Nb at the Rh/TaN coincidence phase boundary, (111) plane of Rh against the Ta-terminated (0001) plane of WC-type TaN, substituting on the most open Rh site, one solute atom per 1.00 nm², matched at 16:13 surface cells, rotated by 13.9°, TaN strained by 1.5% and 1.5% by r2SCAN (remark: not checked against measurements; an idealized interface, with no sites tried inside the TaN) => segregation energy ΔE_seg from a bulk Rh substitutional site (negative if bound) 1.33 eV
hydroxylated α-Al2O3(0001), with 15.3 bridging OH per nm², N atom (in a molecule with no bond to the surface; bonded to N and C) of intact adsorbed benzotriazole, coverage 0.73 per nm² by r2SCAN ΔSCF on r2SCAN+rVV10 geometries (remark: not checked against measurements) => core-level N 1s binding-energy shift (relative to N bonded to N and C in gaseous benzotriazole) -1.18 eV, initial-state part of the N 1s shift (relative to N bonded to N and C in gaseous benzotriazole) -0.26 eV, final-state (screening) part of the N 1s shift (relative to N bonded to N and C in gaseous benzotriazole) -0.92 eV
surface reaction SiHCl3(ads) → SiHCl2(ads) + Cl(ads) on Co/Si-terminated CoSi(100) initially covered with CO at 3.4 per nm², 1.17 nm² surface supercell by harmonic transition-state theory on r2SCAN+rVV10//rev-vdW-DF2 (remark: the same calculation in rev-vdW-DF2 missed its lab check on clean surfaces' barriers; only an estimate, as no saddle converged; the slab's lower magnetic state isn't used) => log10(k_rev/s⁻¹) at 300 °C, per site at unit coverages 5.1, log10 γ (reaction probability per gas-phase collision with the surface, no blocking by the layer, 300 °C) 0.0
amorphous multicomponent oxide with In, Ga and Zn cations in a mole ratio of 1:2:1, O atom (bonded to 2 In, 1 Ga and 1 Zn at 1.85 to 2.33 Å), defect-free quenched configuration #8 by HSE06 on r2SCAN geometries (remark: such values missed their lab check; a learned potential made the glass; the sign means little, as η is near 1) => ¹⁷O quadrupole coupling constant (C_Q) -2.13 MHz
cleavage of the Nb–O bond by HCl in water for the NbO(OH)2-ONbO(OH)2 cluster model of Nb2O5, explicit solvation by 3 extra waters, 1 molar etchant in preassociated form, bond from metal to entering group formed first by ωB97M-V/SMD//B3LYP-D4 (remark: this method missed its lab check; the metal has fewer neighbors than in many solids, so may react far more easily than its film; the metal may hold too few waters; ωB97M-V's barriers on metals are below measured ones; forms with a further bridge, which can be much lower, were left out) => ΔE‡_elec(gas) contribution to ΔG‡ (25 °C) 8.4 kJ/mol, solvation contribution to the Gibbs free energy of activation (implicit solvent, 25 °C) 35.2 kJ/mol, ΔZPVE term in ΔG‡ (25 °C) -8.6 kJ/mol, thermal enthalpy term ΔH‡_therm of the Gibbs energy of activation at 25 °C -3.1 kJ/mol, contribution of the entropy of activation to ΔG‡ at 25 °C (−TΔS‡) 5.6 kJ/mol
Al vacancy with 3 added H atoms near the amorphous Al2O3/amorphous InGaZnO4 interface, distance from interface 1 into the amorphous Al2O3: 1.8 Å by HSE06 (remark: one site in one model) => total spin moment in charge state 0 0.00 Bohr magnetons
slab of Si(111) whose top-layer atoms are each capped with one H, etch step H2O2(g) → H2O (near the surface, with no covalent bond to it) + O (on a further Si), with the surface's Si-Si parted, and Si-H formed (the first reaction of H2O2 near the Si-Si back bond of (*Si)3Si(OH)), 1.15 nm² supercell by transition-state theory on r2SCAN+rVV10 (remark: this method missed its lab check on barriers; another bond may react more easily) => common logarithm of the rate in s⁻¹ per empty site for crossing the barrier from the gas at 1 Torr and 25 °C -3.8, common logarithm of the rate in s⁻¹ per empty site for crossing the barrier from the gas at 1 Torr and 250 °C -1.5, common logarithm of the rate in s⁻¹ per empty site for crossing the barrier from the gas at 1 Torr and 600 °C 0.0, log10 of the rate constant in s⁻¹ for reaction from the adsorbed state at 25 °C 0.2, log10 of the rate constant in s⁻¹ for reaction from the adsorbed state at 250 °C 5.5, log10 of the rate constant in s⁻¹ for reaction from the adsorbed state at 600 °C 8.3
the reaction ScCp2Cl* → Sc(cyclo[CCHCHCHCH])CpCl* + H* on Al/Sc-terminated Al3Sc(111) precovered with 6.9 CH3 per nm², 2.03 nm² cell by RPBE//rev-vdW-DF2 (remark: the barrier may be far too high, as the path may not begin at the reactant's lowest pose; the surface itself rearranges; the layer rearranges into a higher form than its reference, and a lower one may exist) => ETS − E(gas-phase reactant) 2.78 eV
amorphous In-Ga-Zn oxide (In:Ga:Zn = 10:1:1), hydroxyl's O at interstitial H (charge +1) by r2SCAN ΔSCF (remark: a learned potential made the glass; without the cell's charged background, about 0.2 eV higher per unit of positive charge; some sites aren't minima in HSE06; some sites include a lasting rearrangement of the glass) => O 1s core-level shift (CLS) averaged over 28 sites and referenced to the mean O binding energy in the defect-free film 1.55 eV, ΔBE(O 1s) relative to the O mean in the defect-free film (min of 28 sites) 0.79 eV, shift in O 1s core-electron binding energy (ΔCEBE) from the O average of the film without defects, maximum of 28 sites 2.32 eV, site-averaged O 1s CLS in 2-fold indium coordination (6 sites, site BE minus mean O BE in the defect-free film) 1.46 eV, O 1s core-level shift (CLS) from the mean O 1s binding energy of the defect-free film, averaged over the 7 sites with 2 In and 1 Zn nearest neighbours 1.61 eV, site-averaged O 1s CLS in 3-fold indium coordination (13 sites, site BE minus mean O BE in the defect-free film) 1.61 eV
α-quartz SiO2(0001) with 9.7 geminal silanols per nm², then modified (OH replaced by Cl: 9.7 per nm²), recoil ejection of OSiCl3 from the surface, kick along the outward normal to the group OSiCl3 as a whole, which has 1 O-Si bond to the surface and whose O lies 2.95 Å below the highest atom, 1.44 nm² cell at 0 K, one trajectory after a recoil of 21.11 eV by r2SCAN molecular dynamics => peak restoring force on the OSiCl3 group 7.48 eV/Å, outward normal displacement Δz of OSiCl3 at the force maximum 1.61 Å, polar ejection angle θ of OSiCl3 at the moment of escape 20 degrees, lateral center-of-mass kinetic energy of OSiCl3 upon detachment from the surface 0.52 eV, kinetic energy of the OSiCl3 group about its centre of mass as it comes free 2.33 eV, instantaneous kinetic energy of the substrate atoms as the OSiCl3 breaks clear 3.61 eV
reaction 1/2 Co2(CO)8(g) + 2 O2(g) → Co(s) + 4 CO2(g) by r2SCAN+rVV10//rev-vdW-DF2 (remark: this method missed its lab check, putting depositions too far uphill) => ΔE_elec of reaction -9.73 eV, Gibbs reaction energy at 200 °C, all gases at 1 bar each -10.33 eV, Gibbs reaction energy at 300 °C, all gases at 1 bar each -10.47 eV, Gibbs reaction energy at 400 °C, all gases at 1 bar each -10.61 eV
dissociation of adsorbed Al(CH3)2BrCl into adsorbed Al(CH3)BrCl and CH3 on the Al-terminated (110) surface of D0₂₃ ZrAl3 by harmonic transition-state theory on rev-vdW-DF2 (remark: this method missed its lab check on barriers) => lg(k_fwd/s⁻¹) at 200 °C 0.4, lg(k_fwd/s⁻¹) at 300 °C 2.4, lg(k_fwd/s⁻¹) at 400 °C 3.8, log10(k_rev/s⁻¹) at 300 °C, per site at unit coverages -2.1